{"formula": "Cs4 Cu1 O2 Rb1 Te1", "sg": "P4/mmm", "xc": "r2SCAN", "remark": "doubtful", "average ε_∞": 3.430, "mean long-wavelength refractive index": 1.852}
{"formula": "Ge1 In1 Sr1", "sg": "C2/m", "xc": "PBEsol", "lowest zone-centre optic mode frequency (negative when imaginary) [cm^-1]": 54.79, "electron-phonon mass enhancement parameter λ": 0.367, "electron mean free path (EMFP) at 300 K [nm]": 9.226}
{"formula": "Mg1 Se3 Te2 Zn4", "sg": "R3m", "xc": "PBEsol", "hole eff. mass (directional harmonic avg.) [m₀]": 0.306}
{"formula": "Al1 As3 Ga2 In1 Sb1", "sg": "Amm2", "case": "biaxial ε_∥ = +3%, (001) plane", "xc": "r2SCAN", "lowest zone-centre optic mode frequency (negative when imaginary) [cm^-1]": 39.15}
{"formula": "gamma-GeTe", "sg": "Pnma", "case": "+3% biaxial strain in the (001) plane, other dimensions held", "xc": "r2SCAN+rVV10", "lowest zone-centre optic mode frequency (negative when imaginary) [cm^-1]": 18.06}
{"formula": "CuAu-ordered CuInS2", "sg": "P-4m2", "xc": "PBEsol", "c44 [GPa]": 35.64, "Poisson's ratio (Hill)": 0.345, "polycrystalline P-wave velocity [km/s]": 4.801, "aggregate shear-wave velocity V_S [km/s]": 2.335, "Debye temperature from elastic constants [K]": 284.2, "experimental value": "CuInS2 (I-42d): Debye temperature 264 K (bulk)"}
{"formula": "Cu3 Pt1", "sg": "I4/mmm", "xc": "PET-OMAD-S (machine-learned potential)", "remark": "without LO-TO splitting", "highest optical phonon frequency at Γ [cm^-1]": 239}
{"formula": "SrCaY2Au4Zn4", "sg": "C2/m", "xc": "r2SCAN", "polycrystalline P-wave velocity [km/s]": 3.422, "aggregate shear-wave velocity V_S [km/s]": 1.679, "Debye temperature from elastic constants [K]": 199.7}
{"formula": "Y4AsN3", "sg": "Pm-3m", "xc": "PBEsol", "average volume per atom [Å³/atom]": 16.9}
{"formula": "Cu2CrInO4", "sg": "C2/m", "xc": "PBEsol+SOC", "remark": "not the ground state", "net magnetic moment μ [μ_B/atom]": 0.00}
{"formula": "Ag2 Mg1 Si1 Te4", "sg": "I-4", "xc": "HSE06", "c13 [GPa]": 35.30, "c33 [GPa]": 53.24, "c44 [GPa]": 19.80, "Poisson's ratio (Hill)": 0.340, "polycrystalline P-wave velocity [km/s]": 3.429, "aggregate shear-wave velocity V_S [km/s]": 1.687}
{"formula": "Ca4 Nb2 Se9", "sg": "P63/m", "xc": "PBEsol", "theoretical lowest direct band-gap energy E_dir [eV]": 1.171}